Calculated properties

[MGGAC] BaCuCrF6 (C2): magnetization M = 0.33 Bohr magnetons per atom
[r2SCAN+D3(BJ)] WV2S2Se4 (P3m1), sheared by +1.5% between the [11-20] and [1-100] axes: magnetization M = 0.22 Bohr magnetons per atom
[LDA] CdMn2Rh3 (P4/mmm): magnetization M = 1.27 Bohr magnetons per atom
[PBEsol] BaAg2MnSe4 (I222), on the lattice of BaAg2MnS4: magnetization M = 0.40 Bohr magnetons per atom
[WC] Mn3Co4Ge (P4/mmm): magnetization M = 1.64 Bohr magnetons per atom
[LDA (VWN)] MoRuCo4 (F-43m): magnetization M = 0.49 Bohr magnetons per atom
[BEEF-vdW] Sc2ZrTiCo4 (P4/mmm), +2.4% (100) biaxial strain: magnetization M = 0.27 Bohr magnetons per atom
[HSE06] UFeS3 (Cmcm), +2.4% strain along [001], no Poisson relaxation (remark: doubtful: the cell isn't fully relaxed): magnetization M = 1.20 Bohr magnetons per atom
[SOGGA11] C6H18Cr2N12 (R-3): magnetization M = 0.16 Bohr magnetons per atom
[LDA] Ba2FePbO6 (Fm-3m) (remark: not the ground state): magnetization M = 0.34 Bohr magnetons per atom
[vdW-DF-C09] RuAg2Cu3 (P3m1): magnetization M = 0.06 Bohr magnetons per atom
[r2SCAN] Mn3Si (Fm-3m), +1% biaxial strain in the (001) plane: magnetization M = 1.77 Bohr magnetons per atom
[HSE06] MnTe (manganese monotelluride) (P63/mmc), +2% (0001) biaxial strain: magnetization M = 0.00 Bohr magnetons per atom
[vdW-DF-C09] TaCoIrNi (Pmmm): magnetization M = 0.15 Bohr magnetons per atom
[N12] IrNi3Cu3 (I4mm): magnetization M = 0.19 Bohr magnetons per atom
[WC] UAl2 (Fd-3m): magnetization M = 0.74 Bohr magnetons per atom
[WC] Fe3Pt2 (I4/mmm): magnetization M = 1.73 Bohr magnetons per atom
[optB88-vdW] MnFePtNi (Imm2): magnetization M = 0.00 Bohr magnetons per atom
[v2-sregTM] FePd4 (I4/m), ↑↑↓ spin order: magnetization M = 0.29 Bohr magnetons per atom
[PBEsol] Fe2AlGe (Pmmm), ordering with P4/mmm symmetry, 33% of pairs unlike: magnetization M = 0.02 Bohr magnetons per atom
[TM] Sc3CoAg2 (P4/mmm): magnetization M = 0.08 Bohr magnetons per atom
[rev-vdW-DF2] MoPt2Se4Te2 (Cm): magnetization M = 0.07 Bohr magnetons per atom
[LDA] MnFe3 (Fm-3m): magnetization M = 1.71 Bohr magnetons per atom
[LDA+U] BaMnZnF6 (P312): magnetization M = 0.56 Bohr magnetons per atom